Computed values

compound; case; theory; remark; XPS chemical shift of Ru 3d5/2 from the substrate component [eV]; initial-state contribution to the Ru 3d5/2 core-level shift relative to the substrate peak [eV]; core-hole screening contribution to the Ru 3d5/2 BE shift relative to the substrate signal [eV]
clean (110)-oriented RuAl surface; "surface Ru atom (bonded to 6 Al and 4 Ru, and to Cl of the adsorbate; level with the adsorbate-free surface's top heavy atom; one of 3 alike) beside reacted SiCl4 (split into Cl2Si (on Ru) and 2 × Cl (on Al and Ru)), coverage 1.00 per nm²"; r2SCAN ΔSCF on r2SCAN+rVV10 geometries; "its lab check passed, but had no case like this; other products may be lower"; -0.03; 0.09; -0.12